First-principles data

At the DFT-r2SCAN level, the 60 Ga atoms in a-Ga-Zn-O (cation ratio Ga:Zn = 5:1) (defect-free quenched configuration #5) (remark: not checked against measurements; a learned potential made the glass) shows a mean initial-state Ga 1s binding-energy shift (of the 37 bonded to 4 O, relative to the mean of all) of 0.00 eV and a mean initial-state Ga 1s binding-energy shift (of the 22 bonded to 5 O, relative to the mean of all) of 0.01 eV.